Simulation summary

According to rVV10, W_Te^0 (site 3 of 4) in WNb2Se2Te4 [#156] (cell size N_atoms = 36) has a mean density of states in a window of roughly ±0.4 eV centred on E_F of 0.525 states/eV per atom.